1. rutile TiO2 supercell (8 formula units) containing 1 oxygen vacancy and 2 Al substituting for Ti, lowest arrangement found, (101) film strained 50% of the way to the lattice of MoO2, space group P1, the ideal rutile cell's axes: r²SCAN+rVV10 (remark: this method missed its lab check; the cell is polar, so this may be a frozen ferroelectric's response; r2SCAN+rVV10 missed a lab check of how strain shifts anatase's soft mode; undoped rutile TiO2 comes out much too soft) soft-mode frequency along a 247 cm-1, soft-mode frequency along b 252 cm-1, soft-mode frequency along c 131 cm-1, soft-mode share of the ionic permittivity along a 0.11, soft-mode share of the ionic permittivity along b 0.11, soft-mode share of the ionic permittivity along c 0.60
2. perovskite-phase BaTiO3 with Zr occupying 7 of the Ti sites in 8 formula units, one quasi-random cell, stress-free, space group P1, pseudocubic axes a ≤ b ≤ c: r²SCAN+rVV10 (remark: this method missed its lab check; functionals disagree on whether it's polar; the cell is polar, so this may be a frozen ferroelectric's response; its symmetry isn't settled) soft-mode frequency along a 67 cm-1, soft-mode frequency along b 65 cm-1, soft-mode frequency along c 65 cm-1, soft-mode share of the ionic permittivity along a 0.56, soft-mode share of the ionic permittivity along b 0.33, soft-mode share of the ionic permittivity along c 0.56
3. Ca2ZrO4 (Ruddlesden-Popper), (001) film at -2% biaxial strain, space group Pbca, the ideal Ruddlesden-Popper cell's axes a ≤ b: r²SCAN+rVV10 (remark: this method missed its lab check; r2SCAN+rVV10 missed a lab check of how strain shifts anatase's soft mode) soft-mode frequency along a 90 cm-1, soft-mode frequency along b 90 cm-1, soft-mode frequency along c 208 cm-1, soft-mode share of the ionic permittivity along a 0.20, soft-mode share of the ionic permittivity along b 0.20, soft-mode share of the ionic permittivity along c 0.37
4. anatase TiO2 with 1 N for O and 1 interstitial H in 16 formula units, lowest arrangement found, stress-free, space group Pm, the ideal anatase cell's axes a ≤ b: LDA (remark: the same calculation in r2SCAN+rVV10 missed its lab check) soft-mode frequency along a 250 cm-1, soft-mode frequency along b 245 cm-1, soft-mode frequency along c 344 cm-1, soft-mode share of the ionic permittivity along a 0.48, soft-mode share of the ionic permittivity along b 0.53, soft-mode share of the ionic permittivity along c 0.79
5. perovskite-phase SrTiO3 with Ba occupying 4 of the Sr sites in 8 formula units, one quasi-random cell, (001) film clamped to the lattice of SrRuO3, space group P42mc, pseudocubic axes a ≤ b: PBEsol (remark: the same calculation in r2SCAN+rVV10 missed its lab check; for one orientation of the dopants; the cell is polar, so this may be a frozen ferroelectric's response; r2SCAN+rVV10 missed a lab check of how strain shifts anatase's soft mode; omits the quantum motion that keeps real SrTiO3 non-polar) soft-mode frequency along a 74 cm-1, soft-mode frequency along b 74 cm-1, soft-mode frequency along c 154 cm-1, soft-mode share of the ionic permittivity along a 0.94, soft-mode share of the ionic permittivity along b 0.94, soft-mode share of the ionic permittivity along c 0.30
6. perovskite SrTiO3 supercell of 4 formula units with 1 Ti replaced by Al and 1 H added interstitially, lowest arrangement found, stress-free, space group P1, pseudocubic axes a ≤ b ≤ c: r²SCAN+rVV10 (remark: this method missed its lab check; the cell is polar, so this may be a frozen ferroelectric's response; omits the quantum motion that keeps real SrTiO3 non-polar) soft-mode frequency along a 162 cm-1, soft-mode frequency along b 56 cm-1, soft-mode frequency along c 130 cm-1, soft-mode share of the ionic permittivity along a 0.23, soft-mode share of the ionic permittivity along b 0.94, soft-mode share of the ionic permittivity along c 0.53
7. anatase TiO2 with 2 Al for Ti and 1 O vacancy in 12 formula units, lowest arrangement found, stress-free, space group C2/m, the ideal anatase cell's axes a ≤ b: PBEsol (remark: the same calculation in r2SCAN+rVV10 missed its lab check) soft-mode frequency along a 159 cm-1, soft-mode frequency along b 126 cm-1, soft-mode frequency along c 327 cm-1, soft-mode share of the ionic permittivity along a 0.19, soft-mode share of the ionic permittivity along b 0.26, soft-mode share of the ionic permittivity along c 0.11
8. rutile cell of 8 TiO2 formula units with substitution of 1 Al for Ti and 1 F for O, lowest arrangement found, (110) film clamped to the lattice of SnO2, space group P1, the ideal rutile cell's axes a ≤ b: LDA (remark: the same calculation in r2SCAN+rVV10 missed its lab check; the cell is polar, so this may be a frozen ferroelectric's response; r2SCAN+rVV10 missed a lab check of how strain shifts anatase's soft mode; undoped rutile TiO2 comes out much too soft) soft-mode frequency along a 65 cm-1, soft-mode frequency along b 65 cm-1, soft-mode frequency along c 65 cm-1, soft-mode share of the ionic permittivity along a 0.23, soft-mode share of the ionic permittivity along b 0.19, soft-mode share of the ionic permittivity along c 0.14
9. SrTiO3 (perovskite), (001) film clamped to the lattice of SrNbO3, space group Ima2, pseudocubic axes a ≤ b: LDA (remark: the same calculation in r2SCAN+rVV10 missed its lab check; the cell is polar, so this may be a frozen ferroelectric's response; r2SCAN+rVV10 missed a lab check of how strain shifts anatase's soft mode; omits the quantum motion that keeps real SrTiO3 non-polar) soft-mode frequency along a 68 cm-1, soft-mode frequency along b 68 cm-1, soft-mode frequency along c 79 cm-1, soft-mode share of the ionic permittivity along a 0.25, soft-mode share of the ionic permittivity along b 0.25, soft-mode share of the ionic permittivity along c 0.13
10. PbZrO3 (perovskite), stress-free, space group R3c, pseudocubic axes a ≤ b ≤ c: r²SCAN+rVV10 (remark: this method missed its lab check; the cell is polar, so this may be a frozen ferroelectric's response) soft-mode frequency along a 56 cm-1, soft-mode frequency along b 56 cm-1, soft-mode frequency along c 57 cm-1, soft-mode share of the ionic permittivity along a 0.17, soft-mode share of the ionic permittivity along b 0.17, soft-mode share of the ionic permittivity along c 0.21
11. anatase TiO2 with 2 Bi for Ti and 1 O vacancy in 16 formula units, lowest arrangement found, stress-free, space group P-1, the ideal anatase cell's axes a ≤ b: PBEsol (remark: the same calculation in r2SCAN+rVV10 missed its lab check; the anatase cell is partly reconstructed) soft-mode frequency along a 244 cm-1, soft-mode frequency along b 219 cm-1, soft-mode frequency along c 26 cm-1, soft-mode share of the ionic permittivity along a 0.17, soft-mode share of the ionic permittivity along b 0.17, soft-mode share of the ionic permittivity along c 0.12
12. (111)-oriented SrTiO3/SrSnO3 perovskite superlattice, 3 and 1 cation planes in turn, stress-free, space group C2/m, pseudocubic axes a ≤ b ≤ c: LDA (remark: the same calculation in r2SCAN+rVV10 missed its lab check; its symmetry isn't settled; omits the quantum motion that keeps real SrTiO3 non-polar) soft-mode frequency along a 144 cm-1, soft-mode frequency along b 95 cm-1, soft-mode frequency along c 95 cm-1, soft-mode share of the ionic permittivity along a 0.59, soft-mode share of the ionic permittivity along b 0.34, soft-mode share of the ionic permittivity along c 0.34
13. RP-phase Sr2TiO4 with 4 Ca_Sr per 4 f.u., lowest arrangement found, stress-free, space group P-421m, the ideal Ruddlesden-Popper cell's axes a ≤ b: PBEsol (remark: the same calculation in r2SCAN+rVV10 missed its lab check) soft-mode frequency along a 147 cm-1, soft-mode frequency along b 147 cm-1, soft-mode frequency along c 181 cm-1, soft-mode share of the ionic permittivity along a 0.64, soft-mode share of the ionic permittivity along b 0.64, soft-mode share of the ionic permittivity along c 0.11
14. LaLuO3 (perovskite), (001) film at +2% biaxial strain, space group P21/m, pseudocubic axes a ≤ b: LDA (remark: the same calculation in r2SCAN+rVV10 missed its lab check; r2SCAN+rVV10 missed a lab check of how strain shifts anatase's soft mode) soft-mode frequency along a 79 cm-1, soft-mode frequency along b 73 cm-1, soft-mode frequency along c 128 cm-1, soft-mode share of the ionic permittivity along a 0.13, soft-mode share of the ionic permittivity along b 0.18, soft-mode share of the ionic permittivity along c 0.21
15. NaTaO3 (perovskite), (001) film at 0% biaxial strain, space group Pnma, pseudocubic axes a ≤ b: r²SCAN+rVV10 (remark: this method missed its lab check; r2SCAN+rVV10 missed a lab check of how strain shifts anatase's soft mode; the soft mode is very sensitive to the pseudopotentials) soft-mode frequency along a 116 cm-1, soft-mode frequency along b 91 cm-1, soft-mode frequency along c 91 cm-1, soft-mode share of the ionic permittivity along a 0.91, soft-mode share of the ionic permittivity along b 0.33, soft-mode share of the ionic permittivity along c 0.57
16. layered perovskite Sr2TiO4 (Ruddlesden-Popper) with 2 K in place of Sr and 2 Ta in place of Ti for every 4 formula units, lowest arrangement found, stress-free, space group Cm, the ideal Ruddlesden-Popper cell's axes a ≤ b: PBEsol (remark: the same calculation in r2SCAN+rVV10 missed its lab check; functionals disagree on whether it's polar; the cell is polar, so this may be a frozen ferroelectric's response; its symmetry isn't settled) soft-mode frequency along a 33 cm-1, soft-mode frequency along b 33 cm-1, soft-mode frequency along c 113 cm-1, soft-mode share of the ionic permittivity along a 0.63, soft-mode share of the ionic permittivity along b 0.63, soft-mode share of the ionic permittivity along c 0.21